First-principles data

formula  symmetry  theory  result
CoCuSn2  P-3m1  PBE  density of electronic states g(E) within roughly 0.2 eV on either side of the Fermi level 0.621 states/eV per atom; Fermi velocity averaged over the Fermi surface 5.562 10⁵ m/s
Ag2CuIn  P4/mmm  PBEsol  elastic tensor component C13 92.54 GPa; elastic tensor component C33 135.5 GPa; elastic tensor component C44 42.88 GPa; Drude plasma energy ħω_p averaged over directions 8.496 eV; ω_p (basal plane) 8.604 eV; intraband plasma energy for polarisation parallel to the c axis 8.275 eV